Simulation summary

| formula | space group | case | method | remark | surface energy per unit area [J m⁻²] | experiment |
|---|---|---|---|---|---|---|
| RuCoPtNi intermetallic | P4mm | (110) slab, t_film = 7.4 Å | r2SCAN | doubtful: it includes the strain energy of another functional's geometry | 2.44 | - |
| (11-20) GeSiCSn surface | R3m | t_film = 3.8 Å | PBE | - | 0.78 | - |
| (110) Heusler Ni2MnSn surface | Fm-3m | t_film = 8.4 Å | PBEsol | - | 1.49 | - |
| TaIrSi2 (tantalum iridium silicide) | Pmn2_1 | (100) slab, t_film = 10.3 Å | PET-MAD-S 1.6 (machine-learned potential) | - | 1.53 | - |
| Na2S | Fm-3m | (110) surface, 11.3 Å film | LDA | - | 0.48 | - |
| rutile TiO2 | P42/mnm | (001) surface, 4.4 Å film | PW91 | - | 1.98 | TiO2 (rutile, P42/mnm): mean surface energy = 2.2 J/m² (surface enthalpy) |
| (11-20) Cd2ZnS2Se surface | P3m1 | t_film = 8.3 Å | PBE | - | 0.32 | - |
| Mg3ZnO4 | C2/m | (010) surface, 7.5 Å film | MACE-MPA-0 (machine-learned potential) | - | 1.87 | - |
| AlH3 | Pnnm | (001) surface, 8.6 Å film | PET-OMAD-S (machine-learned potential) | - | 0.91 | - |
| MgNiO2 | R-3m | (10-10) surface, 5.2 Å film | PET-OMat-S (machine-learned potential) | - | 2.16 | - |
| ScGaAlN3 (scandium gallium aluminum nitride) | P3m1 | (11-20) slab, t_film = 6.4 Å | MACE-MPA-0+D3(BJ) (machine-learned potential) | - | 1.82 | - |
| Al2NP | P3m1 | (11-20) surface, 6.9 Å film | PBEsol | - | 0.48 | - |